First-principles data

LaRhAs2 [R-3m] | DFT (r2SCAN) | energy of formation -1.1 eV/atom
ordered Ba₀.₇₅Sr₀.₂₅Cl₂ [I4/mmm] | r2SCAN+rVV10 | quadrupole coupling size (Cl) 1.79 MHz | highest NQR line (Cl) 0.898 MHz
MoRuP2 [P63/mmc] | DFT (r2SCAN) | energy of formation -0.6 eV/atom
SnZn₃Ir₂Ca₂ [Cm] | DFT (r2SCAN) | width of hyperbolic range 0.00 eV | mean interband ε2 from 800 to 2500 nm 36
AlDy₂Ge₂ [P4/mbm] | DFT (r2SCAN) | reflectance (450 nm) 56 % | reflectance (550 nm) 55 % | reflectance (633 nm) 54 % | reflectance (650 nm) 54 %
MoWSe₃S [P3m1] | r2SCAN+rVV10 | electron mass (in the ab plane) 0.41 m_e
AlGaBaO₄ [C2] | DFT (r2SCAN) | bulk over shear modulus 2.01 | longitudinal sound speed 5.31 km/s | transverse sound speed 2.90 km/s | mean sound speed 3.24 km/s | Debye temperature 388 K | minimum lattice thermal conductivity 1.0 W/(m K)
UNa₂F₆ [P3̄] | r2SCAN+U | net moment 0.0 μB/atom
MoCuSbO₆ [P4₂nm] | hybrid DFT (HSE06) | calculated least direct gap 2.23 eV
AuRu₂CoLa₆ [R3] | DFT (r2SCAN) | states at the Fermi level per eV per atom of its element (La 5d) 0.53 | states at the Fermi level per eV per atom of its element (La 4f) 0.055 | states at the Fermi level per eV per atom of its element (Co 3d) 0.27 | states at the Fermi level per eV per atom of its element (Ru 4d) 0.23 | states at the Fermi level per eV per atom of its element (Au 5d) 0.037
ZnAgLa₄ [P4/mmm] | DFT (r2SCAN) | interband ε2 (0.5 eV) 52 | interband ε2 (0.75 eV) 43 | interband ε2 (1 eV) 35 | interband ε2 (1.25 eV) 31 | interband ε2 (1.5 eV) 27 | interband ε2 (2 eV) 22
TlK₂Te₂ [Ibam] | r2SCAN+rVV10 | mean Bader charge (K) 0.80 e | mean Bader charge (Tl) 0.28 e | mean Bader charge (Te) -0.95 e